CGaMnMo (space group P-3m1), point defect Cd_Ga, site fraction 1/8; GGA-PBEsol; lattice constant a 2.959 Å; lattice constant c 12.77 Å; mean distance from the doped site to its 12 nearest neighbours 2.865 Å; change in volume per atom 1.516 %
CdHg3SeTe3 (space group R3m), point defect As_Se, site fraction 1/4; GGA-PBEsol (remark: doubtful); substitution energy 1.02 eV
AlAs3Ga4InN3 (space group P3); r²SCAN; density 5.540 g/cm³; mean distance to the nearest neighbour 2.106 Å; lattice constant a 6.272 Å; lattice constant c 6.048 Å; mean distance from Ga to its nearest neighbour 1.993 Å; mean distance from In to its nearest neighbour 2.394 Å
O16Ti7W (space group P1); GGA-PBEsol; net magnetic moment 0.06 μB/atom
α-V2O5 (space group Pmmn), Fe substituting for V, 1 in 8; r²SCAN+rVV10; net spin moment of the cell 3 μB; largest spin moment on one atom 1.930 μB
Cd2HgSTe2 (space group I-4m2); GGA-PBEsol; elastic constant C44 20.33 GPa; Poisson's ratio (Hill average) 0.361; longitudinal speed of sound in a polycrystal 3.225 km/s; transverse speed of sound in a polycrystal 1.505 km/s; elastic Debye temperature 160.7 K
MoV2 (space group I4/mmm), (110) surface plane, 8.5-Å-thick slab; r²SCAN; density of states within about 0.2 eV of the Fermi level 1.039 states/eV per atom
Ac4Cl16Cs3K (space group R-3m); PET-MAD-S 1.6 (machine-learned potential); volume 33.6 Å³/atom
BiOS2Te (space group P4/nmm), (100) surface plane, 11.8-Å-thick slab; GGA-PBEsol; surface energy 0.45 J/m2
As3Cu4GeSr2 (space group P-4m2), point defect N_i×, pure-element reservoirs, 30-atom supercell; HSE (remark: doubtful: it includes the strain energy of another functional's geometry); formation energy 1.45 eV
Al5P2As3 (space group C2); GGA-PBEsol; lowest optical phonon at the zone centre (negative if imaginary) 116.2 cm⁻¹
TiNbRu2 (space group P4/mmm), (110) surface, 8.6 Å film; PET-OMAD-S (machine-learned potential); surface energy 2.34 J/m2
Ti5Ru2C3 (space group R-3m), neutral B interstitial, 40-atom cell; SCAN+rVV10; density of states within about 0.4 eV of the Fermi level 0.499 states/eV per atom
BiInNi3 (space group P-6m2); GGA-PBEsol; calculated band gap 0.00 eV
CsNaPH (space group P3m1), (11-20) surface, 15.2 Å film; HSE; calculated smallest direct gap 1.659 eV
CPd2V2 (space group R-3m); r²SCAN; formation energy -0.45 eV/atom
Fr3K2AgSb2 (space group R-3m), neutral Sb-on-Ag antisite, 32-atom cell; HSE; net spin moment of the cell 2 μB; largest spin moment on one atom 0.507 μB
LaCoN3 (space group P-1), (100) surface, 4.0 Å film; r²SCAN; surface energy 0.62 J/m2
Ge4Ir2LaSr (space group Amm2); HSE; density of states within about 0.2 eV of the Fermi level 0.370 states/eV per atom
Cr3V (space group P4/mmm), point defect Cr_V×, 32-atom supercell; r²SCAN; mean outward shift of the defect site's first shell of neighbours -0.019 Å; largest shift of a host atom 0.019 Å
CuF6Zr (space group C2/m); HSE (remark: doubtful); calculated band gap 4.43 eV
RbSbTe2 (space group R3m), (11-20) surface plane, 6.7-Å-thick slab; WC; electron affinity 3.21 eV
Mo2Ta3 (space group I4/mmm), vanadium at the molybdenum position, site fraction 1/10; OFR2 (remark: doubtful: it includes the strain energy of another functional's geometry); substitution energy 0.49 eV
ZrNH (space group F-43m), (110) surface, 3.5 Å film; HSE; surface energy 1.15 J/m2
ordered Cd0.5Hg0.5Te, slab model of the (001) surface, approximately 12 Å thick, indexed in the ordered unit cell, with Se on the outermost Te sites; HSE; electron affinity 3.92 eV
Ca3Co4Ga2 (space group C2/m), (010) surface plane, 6.1-Å-thick slab; r²SCAN; net magnetic moment 0.58 μB/atom
C2NbTaTi2 (space group P3m1), point defect Hf_Ta (site 1 of 2), with 25% hafnium; HSE; density of states within about 0.4 eV of the Fermi level 0.557 states/eV per atom
NdNi2Sb2 (space group P4/nmm), (100) surface plane, 4.4-Å-thick slab; GGA-PBEsol (remark: doubtful); density of states within about 0.2 eV of the Fermi level 1.351 states/eV per atom
K2NaNbO4 (space group I-4), (100) surface, 11.4 Å film; GGA-PBEsol; electron affinity 1.62 eV
AgAlMg2Te4 (space group I-42m), point defect Ti_Al, site fraction 1/5; r²SCAN; lattice constant a 6.428 Å; lattice constant c 12.56 Å; mean distance from the doped site to its 4 nearest neighbours 2.699 Å; change in volume per atom 0.561 %
famatinite-type AsCu3Se4; HSE; density of states within about 0.4 eV of the Fermi level 0.045 states/eV per atom
AgFSrTe (space group P4/nmm), (100) surface plane, 10.7-Å-thick slab; PBEsol+D3(BJ); electron affinity 2.73 eV